Calculated properties

L12 Pt3In in Pm-3m, Sn substituting for Pt, 1 in 24
functional: optB88-vdW
remark: doubtful: it includes the strain energy of another functional's geometry
substitution energy E_sub: -0.51 eV

monoclinic YRh₂NiB in No. 10, C substitutional on B, 1-in-6 replacement
functional: r2SCAN
substitution energy E_sub: 1.60 eV

Ag5Al3 in R3m, Ga substituting for Al (site 1 of 3), 1 in 12
functional: AM05
remark: doubtful: it includes the strain energy of another functional's geometry
substitution energy E_sub: 0.05 eV

rhombohedral NiIn₂GeO₆ in No. 146, Al substitutional on Ge, 1-in-4 replacement
functional: HSE06
remark: doubtful: it includes the strain energy of another functional's geometry
substitution energy E_sub: -1.09 eV

orthorhombic Ga₆As₅Sb in No. 25, Si substitutional on As (site 2 of 3), 1-in-20 replacement
functional: PBEsol+D3(BJ)
remark: doubtful: it includes the strain energy of another functional's geometry
substitution energy E_sub: 0.93 eV

orthorhombic Mg₄La₂PtPd in No. 38, Y substitutional on La (next to 10 Mg and 3 Pd), 1-in-6 replacement
functional: PBEsol
substitution energy E_sub: 0.03 eV

2H-copper aluminum dioxide in No. 194, Pb substitutional on Cu, 1-in-8 replacement
functional: LDA
remark: doubtful: it includes the strain energy of another functional's geometry
substitution energy E_sub: 1.35 eV

tetragonal Ba₄ZnIn₂ in No. 139, Ga substitutional on In, 1-in-8 replacement
functional: r²SCAN+SOC
remark: doubtful: it includes the strain energy of another functional's geometry
substitution energy E_sub: 0.31 eV

Mg7Sb in P-6m2, Cd substituting for Mg (site 2 of 3), 1 in 42
functional: optB88-vdW
remark: doubtful: it includes the strain energy of another functional's geometry
substitution energy E_sub: -0.28 eV

monoclinic Mg₃Ir₂Cu in No. 12, Au substitutional on Ir, 1-in-8 replacement
functional: vdW-DF-cx
remark: doubtful: it includes the strain energy of another functional's geometry
substitution energy E_sub: -0.52 eV

BiSb2GaTe6 in P1, Se substituting for Te (site 2 of 6), 1 in 18
functional: LDA
remark: doubtful: the cells may differ in a second way, such as a distortion that only some of them made, so their differences needn't come from the stated change
substitution energy E_sub: -0.31 eV

tetragonal Zr₂Si (dizirconium silicide) in No. 140, Pd substitutional on Si, 1-in-8 replacement
functional: BEEF-vdW
remark: doubtful: it includes the strain energy of another functional's geometry
substitution energy E_sub: 1.51 eV

zircon-type lanthanum orthovanadate, Sb substitutional on vanadium, 1-in-6 replacement
functional: HSE06
remark: doubtful: it includes the strain energy of another functional's geometry
substitution energy E_sub: 5.27 eV

orthorhombic K₂Te₃ (dipotassium tritelluride) in No. 62, Ra substitutional on K, 1-in-16 replacement
functional: r2SCAN
substitution energy E_sub: -1.24 eV

Sc2HfRu3 in P-3m1, Pd substituting for Ru (next to 1 Hf and 7 Sc), 1 in 18
functional: r²SCAN+rVV10
substitution energy E_sub: -1.10 eV

orthorhombic ZrTi₂N in No. 65, Sn substitutional on Ti, 1-in-18 replacement
functional: r2SCAN
substitution energy E_sub: 2.04 eV

triclinic Sn₂GeSi₂ in No. 1, Al substitutional on Si (site 2 of 4), 1-in-12 replacement
functional: LDA
remark: doubtful: it includes the strain energy of another functional's geometry
substitution energy E_sub: 0.30 eV

tetragonal Co₂ZrSi₂ in No. 139, Sr substitutional on Zr, 1-in-5 replacement
functional: PBEsol
substitution energy E_sub: 2.23 eV

rhombohedral Mg₂SeTe in No. 160, Cl substitutional on Se, 1-in-16 replacement
functional: r2SCAN
substitution energy E_sub: 1.47 eV

monoclinic ZrTiTe₄ in No. 10, Bi substitutional on Te (next to 1 Ti and 2 Zr), 1-in-16 replacement
functional: rVV10
substitution energy E_sub: 1.33 eV

cubic Cr₂₃C₆ in No. 225, Cd substitutional on Cr (4-fold site), 1-in-23 replacement
functional: OFR2
substitution energy E_sub: 1.97 eV

rhombohedral RuTlF₆ in No. 148, Co substitutional on Ru, 1-in-4 replacement
functional: r²SCAN+rVV10
remark: doubtful: the run may have ended in a false, metastable or unconverged electronic or spin state
substitution energy E_sub: 2.47 eV

In2PAs in Cm, Si substituting for In (site 1 of 8), 1 in 16
functional: r2SCAN
remark: doubtful
substitution energy E_sub: 1.43 eV

cubic Rh₇Pt in No. 225, Co substitutional on Pt, 1-in-4 replacement
functional: r2SCAN
substitution energy E_sub: 0.29 eV

trigonal TiMoSe₃Te in No. 156, S substitutional on Se (site 2 of 3), 1-in-12 replacement
functional: LDA
remark: doubtful: it includes the strain energy of another functional's geometry
substitution energy E_sub: -0.62 eV

α-quartz germanium(IV) oxide, Mo substitutional on Ge, 1-in-9 replacement
functional: HSE06
substitution energy E_sub: 0.94 eV

luzonite (Cu₃AsS₄), Na substitutional on As, 1-in-4 replacement
functional: PBEsol
substitution energy E_sub: 0.22 eV

monoclinic Ga₆Al₂N₅P₃ in No. 8, Sn substitutional on P (site 3 of 3), 1-in-6 replacement
functional: BEEF-vdW
remark: doubtful: it includes the strain energy of another functional's geometry
substitution energy E_sub: 3.40 eV

cubic BaAu₄Bi in No. 216, Ga substitutional on Au, 1-in-16 replacement
functional: PBEsol
substitution energy E_sub: -0.11 eV

tetragonal Ge₂SiN₄ in No. 141, In substitutional on Ge, 1-in-8 replacement
functional: LDA
remark: doubtful: it includes the strain energy of another functional's geometry
substitution energy E_sub: 2.96 eV

HfSHBr, Ta substitutional on Hf in a sheet, 1-in-9 replacement
functional: PBEsol
substitution energy E_sub: 2.97 eV

CoZnSb in F-43m, Sn substituting for Sb, 1 in 8
functional: r2SCAN
substitution energy E_sub: 0.31 eV